Simulation summary

Formula & Symmetry & Case & Theory & Remark & Formation energy [eV] \\
\hline
monoclinic NbPt$_{7}$ & C2/m, monoclinic & neutral Pt vacancy (VPt) (next to 1 Nb and 11 Pt), 32-atom simulation cell, Pt-rich chemical potentials & MACE-MPA-0 (machine-learned potential) & - & 1.5 \\
tetragonal MoCoGa & I4mm, tetragonal & neutral Ga vacancy (VGa), 27-atom host supercell, chemical potentials taken from the elemental phases & HSE06 & doubtful: it includes the strain energy of another functional's geometry & 1.3 \\
tetragonal AgCu$_{2}$SbSe$_{4}$ & I-42m, tetragonal & neutral Sb antisite on the Se site (SbSe), 32-atom host supercell, chemical potentials taken from the elemental phases & HSE06 & doubtful: it includes the strain energy of another functional's geometry & 1.4 \\
trigonal Hf$_{4}$SSe$_{5}$Te$_{2}$ & P3m1, trigonal & neutral Hf vacancy (VHf) (site 2 of 4), 36-atom host supercell, chemical potentials taken from the elemental phases & rev-vdW-DF2 & - & 4.4 \\
L13 Pt$_{3}$Cu & - & neutral Cu antisite on the Pt site (CuPt) (next to 4 Cu and 8 Pt), 32-atom simulation cell, Cu-rich chemical potentials & r²SCAN+SOC & doubtful: it includes the strain energy of another functional's geometry & -0.2 \\
monoclinic CdHgSTe & Pm, monoclinic & neutral Cd vacancy (VCd) (next to 2 S and 2 Te), 24-atom host supercell, chemical potentials taken from the elemental phases & r²SCAN-L & doubtful: it includes the strain energy of another functional's geometry & 2.6 \\
La5Ir2Sn & Fmmm & neutral Sn interstitial, 32-atom cell, from the pure elements & r²SCAN+SOC & doubtful: it includes the strain energy of another functional's geometry & -0.1 \\
tetragonal Ta$_{2}$MoRh$_{9}$ & P4/mmm, tetragonal & neutral Rh vacancy (VRh) (site 2 of 4), 48-atom host supercell, chemical potentials taken from the elemental phases & PBEsol & - & 3.0 \\
hexagonal VNbCSn & P-6m2, hexagonal & neutral vanadium vacancy (Vac$_\text{V}$), 32-atom host supercell, chemical potentials taken from the elemental phases & TM & doubtful: it includes the strain energy of another functional's geometry & 2.7 \\
hexagonal TiNbCSn & P-6m2, hexagonal & neutral C vacancy (VC), 32-atom host supercell, chemical potentials taken from the elemental phases & r2SCAN & doubtful & 2.9 \\
hexagonal La$_{3}$VAlS$_{7}$ & P6$_{3}$, hexagonal & neutral S vacancy (Vac$_\text{S}$) (site 1 of 3), 24-atom host supercell, chemical potentials taken from the elemental phases & HSE06 & not the ground state; doubtful: it includes the strain energy of another functional's geometry & 4.2 \\
orthorhombic SnSi$_{7}$Ge$_{8}$ & Amm2, orthorhombic & neutral Sn antisite on the Si site (SnSi) (site 2 of 4), 32-atom host supercell, chemical potentials taken from the elemental phases & PBEsol & - & 0.3 \\